First-principles data

* cubic Sc5CuS8 [F-43m, No. 216], neutral interstitial He atom, 28 atoms per supercell, pure elements as reference: GGA-PBEsol E_f 0.5 eV
* hexagonal MgYZn4 [P6/mmm, No. 191], neutral Mg self-interstitial, 36 atoms per supercell, pure elements as reference: GGA-PBEsol E_f 1.2 eV
* monoclinic ZrNbNiP [P2_1/m, No. 11], neutral Ni-on-Zr antisite, 32 atoms per supercell, pure elements as reference: r2SCAN+rVV10 (remark: doubtful: it includes the strain energy of another functional's geometry) E_f 3.0 eV
* orthorhombic Hf2Ga2Al [Fdd2, No. 43], neutral Ga-on-Al antisite, 30 atoms per supercell, pure elements as reference: r2SCAN+rVV10 E_f 0.0 eV
* Y2Ni4ZnAs3 [P-4m2], neutral Ni vacancy (site 3 of 3), 30-atom cell, from the pure elements: r²SCAN E_f 0.5 eV
* trigonal Pt5S4Se5Te [P3m1, No. 156], neutral vacant Pt site (site 4 of 5), 45 atoms per supercell, pure elements as reference: SOGGA (remark: doubtful: it includes the strain energy of another functional's geometry) E_f 3.0 eV
* tetragonal Na2MnSiSe4 [P-4, No. 81], neutral vacant Si site, 32 atoms per supercell, pure elements as reference: r2SCAN+rVV10 (remark: doubtful: it includes the strain energy of another functional's geometry) E_f 4.4 eV
* hexagonal Mg14CuAl [P-6m2, No. 187], neutral vacant Mg site (next to 2 Cu and 10 Mg), 48 atoms per supercell, pure elements as reference: r²SCAN (remark: doubtful) E_f 0.8 eV
* monoclinic MgCdZnSe3 [Cm, No. 8], neutral vacant Se site (next to 1 Cd, 1 Mg and 2 Zn), 36 atoms per supercell, pure elements as reference: GGA-PBEsol E_f 3.1 eV
* triclinic Ga6P2AsSb3 [P1, No. 1], neutral vacant P site (site 2 of 2), 24 atoms per supercell, pure elements as reference: r2SCAN-L (remark: doubtful: it includes the strain energy of another functional's geometry) E_f 2.7 eV
* Ag2CdGeS4 [I-42m], neutral Cd vacancy, 32-atom cell, from the pure elements: HSE (remark: doubtful: it includes the strain energy of another functional's geometry) E_f 3.8 eV
* tetragonal ScPd9Ag2 [P4/mmm, No. 123], neutral vacant Ag site, 24 atoms per supercell, pure elements as reference: r²SCAN E_f 1.5 eV
* cubic CoPSe [P2_13, No. 198], neutral Co-on-P antisite, 48 atoms per supercell, pure elements as reference: r²SCAN E_f 3.2 eV
* orthorhombic Y3CuO [Cmcm, No. 63], neutral vacant O site, 30 atoms per supercell, pure elements as reference: BEEF-vdW (remark: doubtful: it includes the strain energy of another functional's geometry) E_f 6.2 eV
* monoclinic TaPt4 [C2/m, No. 12], neutral interstitial N atom, 30-atom cell, Pt-rich growth conditions: r²SCAN E_f 0.9 eV
* Hf2TiSe4Te2, neutral vacant Se site (site 2 of 4) in a sheet, 27 atoms per supercell, pure elements as reference: PET-MAD-S 1.6 (machine-learned potential) E_f 2.6 eV
* orthorhombic PdAu4In2 [Cmmm, No. 65], neutral In-on-Au antisite (site 2 of 2), 28 atoms per supercell, pure elements as reference: GGA-PBEsol E_f 0.2 eV
* rhombohedral HgZnSSe [R3m, No. 160], neutral vacant Zn site, 28 atoms per supercell, pure elements as reference: r²SCAN E_f 2.8 eV
* cubic TiNi7 [Fm-3m, No. 225], neutral vacant Ni site (next to 10 Ni and 2 Ti), 32-atom cell, Ti-rich growth conditions: GGA-PBEsol E_f 1.5 eV
* monoclinic Nb2WS5Se [Cm, No. 8], neutral vacant W site, 36 atoms per supercell, pure elements as reference: mBEEF (remark: doubtful: it includes the strain energy of another functional's geometry) E_f 5.2 eV
* tetragonal Cs2RuCl5Br [I4mm, No. 107], neutral vacant Br site, 36 atoms per supercell, pure elements as reference: SCAN+rVV10 (remark: doubtful: it includes the strain energy of another functional's geometry) E_f 1.6 eV
* Ge8S3Se4Te [Pm], neutral S vacancy (site 3 of 3), 32-atom cell, from the pure elements: LAK (remark: doubtful: it includes the strain energy of another functional's geometry) E_f 2.3 eV
* tetragonal Mg14AgIn [P4/mmm, No. 123], neutral vacant Mg site (site 2 of 5), 32 atoms per supercell, pure elements as reference: rVV10 (remark: doubtful: it includes the strain energy of another functional's geometry) E_f 0.9 eV
* tetragonal Zr4ZnGa [P4/mcc, No. 124], neutral Zn-on-Zr antisite, 24 atoms per supercell, pure elements as reference: GGA-PBEsol E_f 0.9 eV